First-principles data

Within r²SCAN, the (11-20) facet of hexagonal AgAl (P-6m2, hexagonal) (film thickness 8.9 Å) (remark: doubtful: it includes the strain energy of another functional's geometry) is found to have a surface energy per unit area of 1.0 J m⁻².